compound; symmetry; method; result
rhombohedral germanium monotelluride(01-15) surface; -; r2SCAN+rVV10; surface energy per unit area 0.4 J m⁻²
CuAlW2N4(100) surface; Pnnm, #58; r2SCAN meta-GGA; surface energy per unit area 2.4 J m⁻²
BeAl2Sn2N4; Pmn21, #31; PET-MAD, harmonic, on a structure that the potential relaxed and DFT didn't; "MLIP-predicted lowest ω_opt(Γ) (< 0 if imaginary) 25 cm-1; MLIP highest zone-center phonon frequency without the non-analytical correction 850 cm-1; phonon ω_min over cell-doubling q (ML potential, < 0 if imaginary) -6 cm-1; phonon ω_max (MLIP) 882 cm-1"
Cu2NiWS6; P1; r2SCAN+rVV10; V/N 21 Å³ per atom